TiVO₄(001) (space group No. 12), 18.5 Å film by HSE -> magnetization M 0.17 μB/atom
BaAg₂HfSe₄(001) (space group No. 23), 8.5 Å film by r²SCAN -> CBM depth below vacuum 3.69 eV
Rh₃PtAl₄ (space group No. 123), neutral Pt-on-Al antisite defect (Pt_{Al}) (next to 8 Rh), 32-atom cell by r²SCAN -> avg. 1NN radial relaxation around the defect (+ outward, − inward) 0.080 Å, maximum displacement of a host atom from its unrelaxed position 0.111 Å
In₂ScAg₂Pd (space group No. 139) by HSE -> DOS near EF (about ±0.4 eV) 0.217 states/eV per atom
Au₃In₄Bi₃(112̄0) (space group No. 156), 6.7 Å film by HSE -> work function φ 4.22 eV
Ca₂ZrO₄ (space group No. 55) by LDA -> calculated Eg (direct) 3.759 eV
Zr₂TiCo₂Si₃ (space group No. 36) by MACE-MPA-0 (machine-learned potential) -> formation energy per atom -0.84 eV atom⁻¹
MgY₂O₄ (space group No. 74), neutral Mg vacancy defect (Vac_{Mg}), 28-atom cell by optB86b-vdW -> total spin moment ms of the cell 2 Bohr magnetons, largest local magnetic moment (spin contribution) 0.377 Bohr magnetons
TiV₃(001) (space group No. 129), 12.5 Å film by PET-MAD-S 1.6 (machine-learned potential) -> surface energy per unit area 1.71 J/m2
HgP₂(100) (space group No. 96), 7.9 Å film by vdW-DF (remark: doubtful: it includes the strain energy of another functional's geometry) -> surface energy per unit area 0.71 J/m2
AlB2-type hafnium diboride (space group No. 191), Ta substituting for Hf (Ta_{Hf}), 1 in 8 by HSE -> DOS near EF (about ±0.4 eV) 0.120 states/eV per atom
HfPt₉Sn₂ (space group No. 123), neutral Pt vacancy defect (Vac_{Pt}) (site 3 of 4), 24-atom cell, from the pure elements by SevenNet-0 (machine-learned potential) -> defect formation energy 0.63 eV
La₄SnSbSe₂ (space group No. 10), neutral Sn-on-Se antisite defect (Sn_{Se}) (site 2 of 2), 32-atom cell, from the pure elements by GGA-PBEsol -> defect formation energy 2.66 eV
gamma-Ba₄Ta₂O₉ (space group No. 176), Zr substituting for Ta (Zr_{Ta}), 1 in 4 by WC -> total spin moment ms of the cell 1 Bohr magnetons, largest local magnetic moment (spin contribution) 0.434 Bohr magnetons
RuPt2Ni2Al5 (space group P4mm) by LDA -> DOS near EF (about ±0.4 eV) 0.390 states/eV per atom
RuCo₂Al, (110)-cut slab, about 8 Å thick, with Pt for the outermost Al by PBEsol+DMFT -> largest lasting magnetic moment of any d shell in the paramagnetic regime 1.036 Bohr magnetons, max. d-shell μ_inst 1.714 Bohr magnetons, effective mass enhancement 2.228
VPt(101) (space group No. 123), 15.4 Å film by HSE -> work function φ 4.94 eV
V₃As₂ (space group No. 83), Bi substituting for As (Bi_{As}) (8-fold site), 1 in 16 by r²SCAN (remark: doubtful) -> lattice parameter a 9.542 Å, c 3.375 Å, ⟨d⟩ from the doped site to its 8 NNs 2.777 Å, volume change per atom 1.928 %
U₂Ir₂Sn (space group No. 127), neutral Ir-on-Sn antisite defect (Ir_{Sn}), 30-atom cell by GGA-PBEsol -> avg. 1NN radial relaxation around the defect (+ outward, − inward) -0.045 Å, maximum displacement of a host atom from its unrelaxed position 0.085 Å
ScGeTe₃ (space group No. 11) by TM -> DOS near EF (about ±0.2 eV) 0.409 states/eV per atom
Zr₂Ni₂Ag (space group No. 127) by HSE03 -> calculated band gap 0.00 eV
Au₂Ag₃ (space group No. 139), Pt substituting for Ag (Pt_{Ag}) (next to 4 Ag and 8 Au), 1 in 15 by HSE -> DOS near EF (about ±0.4 eV) 0.223 states/eV per atom
ordered Mg₀.₈₇₅Zn₀.₁₂₅O (space group No. 123), Ag substituting for Mg (Ag_{Mg}) (site 4 of 4), 1 in 28 by MGGAC -> total spin moment ms of the cell 1.002 Bohr magnetons, largest local magnetic moment (spin contribution) 0.485 Bohr magnetons
Y₃Pd₂Zn (space group No. 164) by r2SCAN+SOC -> DOS near EF (about ±0.4 eV) 0.613 states/eV per atom